Computed values

formula, case, method, remark, Zr 3d5/2 chemical shift referenced to the substrate's own Zr 3d5/2 line [eV]
OH-terminated m-ZrO₂(1̄11) (4.5 bridging OH nm⁻²), "surface Zr atom (bonded to 6 O, and to Cl of the adsorbate; 1.6 Å below the adsorbate-free surface's top heavy atom; one of 2 alike) beside the adsorbed product of the step O-H* + TiCl4 → O-TiCl3* + HCl, adsorbed at a surface density of 0.75 × 10¹⁴ per cm²", PBEsol ΔSCF on r²SCAN+rVV10 geometries, "its lab check passed, but had no case like this; the product may have lower forms; less sure for a transition metal in a compound", 0.05